First-principles data

According to DFT-LDA, a neutral vacant N site (VN) (site 2 of 5) in GaIn₂Sc₂N₅ (space group R3m) (30-atom cell, chemical potentials of the pure elements) has a ΔEf of 3.30 eV. At the r2SCAN meta-GGA level, a neutral Mg-on-Li antisite defect (MgLi) in orthorhombic lithium magnesium nitride (24-atom cell, chemical potentials of the pure elements) (remark: doubtful: it includes the strain energy of another functional's geometry) shows a ΔEf of 2.11 eV. At the DFT (PBE) level, a neutral vacant Na site (VNa) in ZnNaAs (space group P4/nmm) (24-atom cell, chemical potentials of the pure elements) (remark: doubtful: it includes the strain energy of another functional's geometry) shows a ΔEf of 1.12 eV. According to PET-OMat-S (machine-learned potential), a neutral vacant Sn site (VSn) in SnKP (space group P6₃mc) (24-atom cell, chemical potentials of the pure elements) has a ΔEf of 2.49 eV.